crystal  symmetry  system  functional  surface formation energy [J/m²]
ZrCl4  P2/c  (121) surface  r2SCAN+rVV10  0.18